Calculated properties

[r2SCAN+rVV10] bare TiN(100), reaction [C6H5N]H* + AlH3(NMe3) → [C6H5N]AlH2(NMe3)* + H2 (AlH3(NMe3) = trihydrido(trimethylamine)aluminium) at a full inhibitor layer of aniline (bound by aniline → C6H6N* + ½ H2; 4.5 per nm²), 1.78 nm² cell (remark: not checked against measurements; its electronic state is in doubt): barrier height measured from the adsorbed state = 2.12 eV
[rev-vdW-DF2//r2SCAN+rVV10] monoclinic HfO₂(001) (aminated, bridging NH₂: 3.8 nm⁻², bridging OH: 3.8 nm⁻²), reaction MoOCl4 → MoOCl3* + Cl*, 1.06 nm² cell (remark: r2SCAN+rVV10 missed its lab check on barriers; the saddle may be that of another motion; the slab has a lower form): barrier height measured from the adsorbed state = 0.06 eV, ETS relative to the separated reactants = -0.89 eV
[r2SCAN+rVV10] bare WC(0001), ending in W, reaction Mo(CO)6 → Mo(CO)5* + CO*, 0.88 nm² cell (remark: this method missed its lab check on barriers; a lower path may exist): barrier height measured from the adsorbed state = 4.77 eV, ETS relative to the separated reactants = -0.40 eV
[r2SCAN+rVV10] amorphous Ta2O5 with 4.7 OH per nm², carrying the product of Ru(PhEt)(Et-chd) → RuC8H12* + C8H10* (and then C8H10 leaves to the gas), reaction Ru(Et-chd)* + H2 → Ru(H2)* + Et-chd (with the co-reactant's H-H bond parted), 1.27 nm² cell (remark: not checked against measurements; a barrierless path may exist; a higher saddle may lie on the way; a lower path may exist; includes a rearrangement of the surface; one patch of a glass that a learned potential made; the precursor's own reaction is doubtful; the slab has a lower form): barrier height measured from the adsorbed state = 1.32 eV
[r2SCAN+rVV10] bare cubic-phase TaN(100) with a distortion, reaction Hf(NMe2)4 → C8H23HfN4* + H* (by C-H scission, on the surface's metal atoms; Hf(NMe2)4 = tetrakis(dimethylamido)hafnium) at a full inhibitor layer of 3-hexyne (bound by hexyne → C6H9* + ½ H2; 3.2 per nm²), 1.54 nm² cell (remark: not checked against measurements; its electronic state is in doubt; the ideal slab's distortion is peculiar to this cell): barrier height measured from the adsorbed state = 1.69 eV
[HSE06-D3(BJ)//r2SCAN+rVV10] α-cristobalite SiO₂(101) slab with 4.9 Si-H terminations per nm² of surface, reaction Si-H* + Ru(PhEt)(Et-chd) → Si-Ru(PhEt)(Et-chd·H)* (Ru(PhEt)(Et-chd) = (1-ethyl-1,4-cyclohexadiene)(ethylbenzene)ruthenium), 1.63 nm² cell (remark: r2SCAN+rVV10 missed its lab check on barriers; a lower path may exist): barrier height measured from the adsorbed state = 1.71 eV, ETS relative to the separated reactants = 0.88 eV
[rev-vdW-DF2//r2SCAN+rVV10] hydroxylated monoclinic ZrO2(-111), with 4.5 bridging OH per nm², reaction O-H* + Ru(EtCp)(dmpd) → O-Ru(EtCp)* + Hdmpd (Ru(EtCp)(dmpd) = (2,4-dimethylpentadienyl)(ethylcyclopentadienyl)ruthenium), 1.33 nm² cell (remark: r2SCAN+rVV10 missed its lab check on barriers): barrier height measured from the adsorbed state = 1.40 eV, ETS relative to the separated reactants = 0.56 eV
[optB88-vdW//r2SCAN+rVV10] Si(110), with one H on each top Si atom, reaction Mo(CO)6 → Mo(CO)5* + CO, 1.25 nm² cell (remark: r2SCAN+rVV10 missed its lab check on barriers): barrier height measured from the adsorbed state = 1.44 eV, ETS relative to the separated reactants = 0.99 eV
[r2SCAN+rVV10] (2×1)-reconstructed Si₀.₅Ge₀.₅(100) with each dimer atom capped by one H, reaction Si-H* + B2H6 → Si-B2H5* + H2, 1.22 nm² cell (remark: this method missed its lab check on barriers; an approximate top, which may be no true saddle; one random arrangement of the alloy): barrier height measured from the adsorbed state = 1.61 eV, ETS relative to the separated reactants = 1.41 eV
[r2SCAN+rVV10] β-Si3N4(0001) with 6.0 OH and 6.0 NH per nm², carrying the product of O-H* + Ru(cymene)(chd) → O-Ru(cymene)(chd·H)*, reaction Ru(cymene)(chd·H)* + H2 → RuH(cymene)* + chd·H2, 1.50 nm² cell (remark: not checked against measurements; a lower path may exist; the saddle may be that of another motion; the slab has a lower form): barrier height measured from the adsorbed state = 0.66 eV, ETS relative to the separated reactants = 0.57 eV
[rev-vdW-DF2//r2SCAN+rVV10] bare W(110) surface, reaction Mo(C6H6)2 → C12H11Mo* + H* (by C-H scission) at a full inhibitor layer of butanethiol (bound by BuSH → C4H9S* + ½ H2; 6.1 per nm²), 1.48 nm² cell (remark: not checked against measurements; from a constrained structure, not a true saddle; the inhibitors move aside, over an unknown barrier): barrier height measured from the adsorbed state = 6.94 eV
[r2SCAN+rVV10] bare a-Al₂O₃, reaction Ru(EtCp)2 → Ru(EtCp)* + EtCp* (Ru(EtCp)2 = bis(ethylcyclopentadienyl)ruthenium) at a full inhibitor layer of aniline (bound by aniline → C6H6N* + H*; 2.7 per nm²), less one molecule per cell,, 1.11 nm² cell (remark: not checked against measurements; an unconfirmed saddle; crowded by its periodic images; one patch of a glass that a learned potential made): barrier height measured from the adsorbed state = 4.24 eV
[rev-vdW-DF2//r2SCAN+rVV10] O-MoF₅*-bearing amorphous MoO₃ surface (4.1 OH per nm², representing native MoOx) formed by O-H* + MoF₆ → O-MoF₅* + HF, reaction MoF5* + H2 → MoHF4* + HF, 1.46 nm² cell (remark: not checked against measurements; from a constrained structure, not a true saddle; one patch of a glass that a learned potential made; the precursor's own reaction is doubtful): barrier height measured from the adsorbed state = 1.57 eV, ETS relative to the separated reactants = 1.49 eV
[RPBE//r2SCAN+rVV10] bare Cu(111) surface, reaction C6H9* + H2O → BuCCH + OH* at a full inhibitor layer of 1-hexyne (bound by BuCCH → C6H9* + ½ H2; 6.1 per nm²), 1.48 nm² cell (remark: r2SCAN+rVV10 missed its lab check on layers' densities and losses; includes a rearrangement of the surface): barrier height measured from the adsorbed state = 1.15 eV
[r2SCAN+rVV10] bare Ru(101̄0) surface, reaction [C6H6N]* + MoCl5 → Cl* + [C6H6N]MoCl4* at a full inhibitor layer of aniline (bound by aniline → C6H6N* + ½ H2; 3.3 per nm²), 0.92 nm² cell (remark: not checked against measurements; its electronic state is in doubt; r2SCAN+rVV10's magnetism here may be an artefact; the adsorbed precursor is ionized, so this holds only at about one per cell): barrier height measured from the adsorbed state = 0.68 eV
[r2SCAN+rVV10] amorphous WO3 with 4.1 OH per nm² (a model of tungsten's native oxide), carrying the product of O-H* + Ru(cymene)(chd) → O-Ru(chd)(cymene·H)*, reaction Ru(chd)(cymene·H)* + H2 → Ru(cymene·H)(H2)* + chd, 1.46 nm² cell (remark: not checked against measurements; a higher saddle may lie on the way; a lower path may exist; an unconfirmed saddle; one patch of a glass that a learned potential made): barrier height measured from the adsorbed state = 1.19 eV, ETS relative to the separated reactants = 1.13 eV